{"formula": "cubic Mg6B14O26(SO4)", "sg": "F23, No. 196", "xc": "r²SCAN, with faces that a learned potential relaxed and DFT didn't", "formation energy of a 5 nm nanoparticle from MLIP-relaxed slabs (no DFT relaxation) [eV atom⁻¹]": -2.527}
{"formula": "tetragonal K2Zn7Sn2As8", "sg": "P4_2/nmc, No. 137", "xc": "HSE06", "calculated bandgap [eV]": 0.44}